HSE06-D3(BJ)//r²SCAN+rVV10 predicts that the reaction [C6H4N3]* + Ru(EtCp)2 → EtCp* + [C6H4N3]Ru(EtCp) (Ru(EtCp)2 = bis(ethylcyclopentadienyl)ruthenium) at a full inhibitor layer of benzotriazole (bound by benzotriazole + OH* → C6H4N3* + H2O; 2.1 per nm²) on a-SiO2 with a surface OH coverage of 4.1 per nm² (slab cell with a surface area of 1.45 nm²) (remark: not checked against measurements; a higher saddle may lie on the way; from a constrained structure, not a true saddle; one patch of a glass that a learned potential made; the slab has a lower form) has a transition-state level, with the zero of energy at the separated reactants of 3.63 eV and an E_a from the adsorbed state of 4.73 eV.

r²SCAN+rVV10 predicts that the reaction [C2H2N3]* + MoCl5 → Cl* + [C2H2N3]MoCl4 at a full inhibitor layer of 1,2,4-triazole (bound by triazole + NH2* → C2H2N3* + NH3; 3.4 per nm²) on amorphous Si3N4 with 4.3 NH2 and 4.3 NH per nm² (1.16 nm² cell) (remark: not checked against measurements; from a constrained structure, not a true saddle; its edge-sharing tetrahedra may be unusually reactive; one patch of a glass that a learned potential made; the slab has a lower form) has a transition-state level, with the zero of energy at the separated reactants of 0.95 eV and an E_a from the adsorbed state of 2.47 eV.

r²SCAN+rVV10 predicts that the reaction Ru(EtCp)(NC4H4) → Ru(EtCp)* + NC4H4* (Ru(EtCp)(NC4H4) = (ethylcyclopentadienyl)(pyrrolyl)ruthenium) at a full inhibitor layer of butanethiol (bound by BuSH → C4H9S* + ½ H2; 5.7 per nm²), less one molecule per cell, on Ru (0001), bare (slab cell with a surface area of 1.57 nm²) (remark: not checked against measurements; an unconfirmed saddle; the inhibitors move aside, over an unknown barrier; the top may be a constrained point on the way into the layer) has a transition-state level, with the zero of energy at the separated reactants of 2.07 eV, an E_a from the adsorbed state of 2.72 eV and a ΔE_TS = E_TS(with inhibitor) − E_TS(without inhibitor), best site on each surface of 5.66 eV.